Computed values

Compound & Symmetry & Method & Result \\
\hline
C4 Sc2 Ta1 W1 & P2/m, #10 & DFT-r2SCAN & unscreened plasma frequency 4.88 eV; rms electron group velocity at EF 6.64 ×10⁵ m/s; figure of merit ρ0λ 14.0 ×10⁻¹⁶ Ω m²; lowest free-carrier plasma energy 4.61 eV; ħω_p (max) 5.05 eV; resistivity scaling figure of merit ρλ for the best axis 13.4 ×10⁻¹⁶ Ω m² \\
ordered Pt3In0.75Al0.25 & P4/mmm, #123 & DFT-r2SCAN & aluminum electric field gradient (Vzz) -0.38 ×10²¹ V/m²; EFG asymmetry (Al) 0.00; absolute value of the nuclear quadrupole coupling constant of aluminum 1.34 MHz; highest Al NQR frequency 0.402 MHz \\